DFT results

Compound	Symmetry	System	Theory	Remark	Result
TaS<sub>2</sub>	No. 166	ε_[0001] = +2%, uniaxial	r²SCAN+D3(BJ)	-	DOS within ~0.2 eV of E<sub>F</sub> 0.501 states/eV per atom; strain-induced change in total energy 1.012 meV/atom; uniaxial normal stress (compression negative) 0.888 GPa
LaB4C4	P-6m2	-1.2% biaxial strain in the (0001) plane	MS2	-	volume per atom 13 Å³/atom
Rb2Se5	C2/m	-	r²SCAN	-	reciprocal of the direction-averaged inverse hole effective mass 0.538 m₀
Y<sub>5</sub>Lu<sub>3</sub>Sb<sub>8</sub>	No. 166	-	r²SCAN	-	volume per atom 29 Å³/atom
Mg2HgMnTe4	P3m1	-	SevenNet-0 (machine-learned potential)	not the ground state	elastic stiffness constant C<sub>44</sub> 9.41 GPa; Hill-averaged Poisson ratio 0.372; polycrystalline P-wave velocity 3.175 km/s; polycrystalline shear wave velocity 1.434 km/s; Debye temperature derived from elastic moduli 147.8 K
Ga4P3Bi	I-42m	-	SOGGA11	-	computed direct band gap 0.270 eV
TaWIr<sub>3</sub>Co<sub>3</sub>	No. 38	under 20 GPa pressure	v2-sregTM	-	magnetic moment per atom 0.2 μB/atom
Ti<sub>2</sub>CdI<sub>4</sub>	No. 12	-	SOGGA	-	formation energy -0.7 eV/atom